monoclinic LaNi2O4 (space group C2/c, monoclinic), substitutional potassium on the lanthanum site (KLa), 1 in 4 by r²SCAN → lattice parameter a 8.328 angstrom, unit-cell edge length b 9.586 angstrom, c-axis lattice parameter 5.915 angstrom, avg. dopant–NN distance (8 neighbors) 2.727 angstrom, lattice volume change on a per-atom basis 2.251 %